| Crystal | Functional | Remark | Electron barrier [eV] | Hole barrier [eV] |
|---|---|---|---|---|
| V₃Rh/3C-SiC(100) metal-semiconductor junction | r2SCAN with HSE06 band edges | this method failed its lab check | 0.48 | 1.74 |